Simulation summary

DFT-r2SCAN run on ZrNb2Pt (P42/mmc) finished: density of states within about 0.2 eV of the Fermi level = 0.657 states/eV per atom